tetragonal ordered Mg₀.₇₅Zn₀.₂₅La (space group P4/mmm), neutral vacant Mg site (8-fold site), 32-atom cell, from the pure elements | r²SCAN | formation energy 1.30 eV
monoclinic BaN₃W (space group C2/m) | MACE-MPA-0+D3(BJ) (machine-learned potential) | volume 16.6 Å³/atom
orthorhombic Ag₁₃Pd₃ (space group Amm2), Pt at the Ag position (site 4 of 7), 1 in 26 | PBEsol | substitution energy 0.09 eV
F₆FeY, atomically thin sheet | PBEsol | electron affinity 6.43 eV
monoclinic Mo₂Ta₂W₃ (space group C2/m), neutral antisite Mo on the W sublattice (8-fold site), 28-atom cell | AM05 | density of states within about 0.4 eV of the Fermi level 0.546 states/eV per atom
Zr3NbBi, (001) film, about 11 Å thick (on the ordered crystal's own axes) | PBEsol | work function 4.17 eV
monoclinic AuCa₂Ge₂(010) (space group C2/m), 6.6 Å film | optB88-vdW (remark: doubtful: it includes the strain energy of another functional's geometry) | surface energy 1.14 J/m2
cerium sesquisulfide (Ce₂S₃), (001)-oriented slab, about 8 Å thick, with Se for the outermost S | r²SCAN | largest spin moment on one atom 0.980 μB